DFT results

[r2SCAN+rVV10] UCdBi2 in P4/mmm: field gradient Vzz (Cd) = 3.95 ×10²¹ V/m², field gradient's asymmetry (Cd) = 0.22, field gradient Vzz (Bi) = 91.3 ×10²¹ V/m², field gradient's asymmetry (Bi) = 0.34, quadrupole coupling size (Bi) = 932 MHz, highest NQR line (Bi) = 154 MHz
[r2SCAN+rVV10] magnesium cadmium zinc telluride MgCd2ZnTe4 in I-4: elastic constant (C16) = -0.1 GPa
[DFT (r2SCAN)] V3Fe4 intermetallic in R-3: mean Bader charge (V) = 0.81 e, mean Bader charge (Fe) = -0.61 e
[r2SCAN shifted to the HSE06 gap] silver indium chromium selenide AgInCr4Se8 in F-43m: direct absorption at 589 nm = 22 per μm, efficiency of an ideal solar cell 0.5 μm thick by direct absorption = 15.3 %
[DFT (r2SCAN)] scandium rhodium germanide Sc6Rh5Ge in Immm: elastic constant (C11) = 204 GPa, elastic constant (C12) = 111 GPa, elastic constant (C13) = 99.3 GPa, elastic constant (C22) = 202 GPa, elastic constant (C23) = 102 GPa, elastic constant (C33) = 207 GPa
[DFT (r2SCAN)] CaGa8 intermetallic in I4/mmm: permittivity at 633 nm (ε1) = -44, permittivity at 633 nm (ε2) = 40
[DFT (r2SCAN)] La5Ir2 intermetallic in C2/c: net magnetic moment = 0.05 μB/atom
[hybrid DFT (HSE06)] Na2RaPb4 intermetallic in I4/mmm: calculated band gap = 0.00 eV
[DFT (r2SCAN)] silver zinc fluoride AgZnF6 in R-3: bulk modulus = 30 GPa
[DFT (r2SCAN)] Sc3AgGa3 intermetallic in C2/m: magnetisation = 0.020 T, spin polarisation at Fermi level = 22 %
[DFT (r2SCAN)] YFe4Zn intermetallic in F-43m: electrons per atom (filled shells, Y 4d) = 2.7, band centre from the Fermi level (filled shells, Y 4d) = -2.36 eV, electrons per atom (filled shells, Fe 3d) = 6.8, band centre from the Fermi level (filled shells, Fe 3d) = -2.38 eV, electrons per atom (filled shells, Zn 3d) = 9.9, band centre from the Fermi level (filled shells, Zn 3d) = -7.20 eV
[hybrid DFT (HSE06)] strontium calcium ruthenium oxide Sr3CaRu2O9 in P21/c: calculated band gap = 2.61 eV